Calculated properties

Mg-doped antipolar orthorhombic Pbca HfO$_2$ with 3.12% Mg on the cation sites and 1.56% charge-compensating O vacancies on the O sites, ε$_{xx}$ = ε$_{yy}$ = +2% referred to the polar phase's (001) plane, this phase's own lowest-energy orientation, one SQS realization, Hf$_{31}$MgO$_{63}$ by r2SCAN (remark: not checked against measurements) -> smallest pseudocubic lattice constant 4.936 Å, intermediate pseudocubic lattice parameter 5.128 Å, maximum pseudocubic lattice parameter 5.344 Å
polar orthorhombic (Pca21) HfO2 with Sc on 6.25% of the cation sites and compensating vacancies on 1.56% of the O sites, clamped to the polar phase's (001) plane at +2% biaxial strain, in its own lowest orientation, one quasi-random Hf30Sc2O63 cell by PBEsol (remark: not checked against measurements) -> smallest pseudocubic lattice constant 4.960 Å, intermediate pseudocubic lattice parameter 5.118 Å, maximum pseudocubic lattice parameter 5.326 Å